{"formula": "YbHg3", "sg": "P63/mmc", "xc": "mBEEF", "density of states N(E) averaged over approximately E_F ± 0.2 eV [states/eV per atom]": 0.398}
{"formula": "BeZnGe2As4", "sg": "I-42m", "case": "(100) surface, 13.8 Å film", "xc": "HISS", "ionization potential (IP) [eV]": 4.8}
{"formula": "rhombohedral Ti5Si", "sg": "R32", "case": "neutral point defect N_i, 24-atom cell, Ti-rich", "xc": "GGA-PBEsol", "formation enthalpy [eV]": -2.5}
{"formula": "Ag8Al3Ga", "sg": "Cm", "xc": "GGA-PBEsol", "E_f [eV/atom]": -0.1}
{"formula": "La3Bi7", "case": "slab model of the (010) surface, about 13 Å thick, with Sn for the outermost Bi", "xc": "GGA-PBEsol", "computed band gap [eV]": 0.0}
{"formula": "tetragonal ScPt2Zn", "sg": "I4/mmm", "case": "neutral point defect Pt_Zn, 32-atom cell, from the pure elements", "xc": "r²SCAN", "formation enthalpy [eV]": -0.2}
{"formula": "La2Pd3AuSb4", "sg": "P-4m2", "xc": "HSE", "density of states N(E) averaged over approximately E_F ± 0.4 eV [states/eV per atom]": 0.299}
{"formula": "InVO4-V", "case": "point defect Ga_V, 1 in 4", "xc": "HSE", "cell length a [Å]": 4.751, "b lattice parameter [Å]": 5.653, "cell length c [Å]": 4.991, "mean dopant–neighbour distance over the 6 closest atoms [Å]": 1.967, "atomic volume change ΔΩ/Ω_0 [%]": 2.391}
{"formula": "KYTe2", "sg": "R-3m", "case": "(10-10) surface, 12.8 Å film", "xc": "r2SCAN+SOC", "surface energy σ [J/m^2]": 1.0}
{"formula": "orthorhombic Ca2VO3", "sg": "Immm", "xc": "HSE", "computed maximum gap around the Fermi energy [eV]": 3.530, "computed occupied-unoccupied gap [eV]": 3.530, "maximum site-projected spin moment [μ_B]": 2.399}
{"formula": "monoclinic Co2Pt2NiRh2", "sg": "Pm", "xc": "BEEF-vdW", "remark": "doubtful: it includes the strain energy of another functional's geometry", "E_f [eV/atom]": 0.1}
{"formula": "ZnSe", "case": "point defect Hg_Zn, 1 in 27", "xc": "DFT-LDA", "computed maximum gap around the Fermi energy [eV]": 0.918, "computed occupied-unoccupied gap [eV]": 0.918, "lab value": "ZnSe (F-43m): band gap 2.7 eV (p-type)"}
{"formula": "KInBr3", "sg": "P-3", "case": "K-site Rb (9-fold site), 1 out of 8", "xc": "r2SCAN+D3(BJ)-ATM", "computed maximum gap around the Fermi energy [eV]": 2.912, "computed occupied-unoccupied gap [eV]": 2.912}
{"formula": "orthorhombic Sc4Pt3Ge", "sg": "Pmm2", "xc": "PET-OMat-S (machine-learned potential)", "volume [A^3/atom]": 19}
{"formula": "tetragonal AgAlSiSe4", "sg": "I-4", "xc": "GGA-PBEsol", "m_h* (harmonic average over directions) [m_0]": 0.975, "Hill-averaged shear modulus G_H [GPa]": 20.83, "Young's modulus (Voigt–Reuss–Hill average) [GPa]": 52.92, "second-order elastic constant C11 [GPa]": 55.83, "second-order elastic constant C12 [GPa]": 24.18, "second-order elastic constant C13 [GPa]": 32.59}
{"formula": "TiAl2", "sg": "P63/mmc", "case": "Mn substituting for Ti, 1 in 12", "xc": "r²SCAN", "energy of substitution [eV]": 1.2}
{"formula": "(11-20)-oriented trigonal BeZn2SeTe2 surface", "sg": "P3m1", "case": "10.2 Å film", "xc": "BEEF-vdW", "ionization potential (IP) [eV]": 5.6}
{"formula": "trigonal RhCu3Al6", "sg": "P3m1", "xc": "optB88-vdW", "density of states N(E) averaged over approximately E_F ± 0.4 eV [states/eV per atom]": 0.193}
{"formula": "(1 0 0)-oriented tetragonal SmScSi surface", "sg": "I4/mmm", "case": "4.2 Å film", "xc": "GGA-PBEsol", "net magnetization [Bohr magnetons per atom]": 2.2}
{"formula": "Fe2RuNi2Cu", "sg": "C2", "xc": "HSEsol", "density of states N(E) averaged over approximately E_F ± 0.4 eV [states/eV per atom]": 0.435, "spin polarisation near the Fermi level [%]": -16.69, "maximum site-projected spin moment [μ_B]": 3.364}
{"formula": "monoclinic Mg6Ni2Ag", "sg": "C2/m", "xc": "N12", "computed band gap [eV]": 0.0}
{"formula": "orthorhombic K3H2F", "sg": "Immm", "case": "point defect Se_F, 1 in 5", "xc": "vdW-DF-cx", "net spin magnetisation per cell [μ_B]": 1, "maximum site-projected spin moment [μ_B]": 0.365}
{"formula": "CaScPt2Ga2", "sg": "P-3m1", "case": "Hf substituting for Sc, 1 in 6", "xc": "TM", "remark": "doubtful: it includes the strain energy of another functional's geometry", "energy of substitution [eV]": 0.2}
{"formula": "trigonal Sc2Se3", "sg": "P-3m1", "xc": "PET-OMAD-S+D3(BJ) (machine-learned potential)", "B_0 [GPa]": 48}